Task: estimate the phonons alone in r²SCAN, at 300 K result for Y3P2Se in P-3m1, No. 164.
Answer: mean free path of electrons at 300 K in r2SCAN, with any correction for spin-orbit coupling 17.2 nm and phonon-limited resistivity at 300 K 15.97 μΩ cm

Task: estimate the the Boltzmann equation for a metal (on r²SCAN's electron-phonon coupling, with PBEsol's spin-orbit correction) result for intermetallic SrAuGa in Imm2, No. 44.
Answer: mean free path of electrons at 300 K in r2SCAN, with any correction for spin-orbit coupling 5.0 nm, phonon-limited resistivity at 300 K in r2SCAN, with any correction for spin-orbit coupling 47.19 μΩ cm, resistivity at 300 K of a square wire 8 nm wide in r2SCAN, with any correction for spin-orbit coupling 35.3 μΩ cm, Drude lifetime of the electrons at 300 K 8.29 fs, ratio of the highest to the lowest resistivity by direction in r2SCAN, with any correction for spin-orbit coupling 6.05 and phonon-limited resistivity at 300 K along the best direction in r2SCAN, with any correction for spin-orbit coupling 24.58 μΩ cm

Task: estimate the the Boltzmann equation for a metal (on r²SCAN's electron-phonon coupling, with PBEsol's spin-orbit correction) result for Hf3ZnN (hafnium zinc nitride) in Cmcm, No. 63.
Answer: mean free path of electrons at 300 K in r2SCAN, with any correction for spin-orbit coupling 3.4 nm, phonon-limited resistivity at 300 K in r2SCAN, with any correction for spin-orbit coupling 44.28 μΩ cm, resistivity at 300 K of a square wire 8 nm wide in r2SCAN, with any correction for spin-orbit coupling 29.5 μΩ cm, Drude lifetime of the electrons at 300 K in r2SCAN, with any correction for spin-orbit coupling 7.5 fs, ratio of the highest to the lowest resistivity by direction 3.56 and phonon-limited resistivity at 300 K along the best direction 24.07 μΩ cm

Task: estimate the phonons alone in r²SCAN, at 300 K result for ScZr4N5 (scandium zirconium nitride) in I4/m, No. 87.
Answer: mean free path of electrons at 300 K in r2SCAN, with any correction for spin-orbit coupling 6.1 nm and phonon-limited resistivity at 300 K 15.19 μΩ cm